Simulation summary

Q: What does HSE give for Mo_Pt in Cr3Si-type Ti3Pt (1 out of 8)?
A: The energy of substitution is 3.51 eV.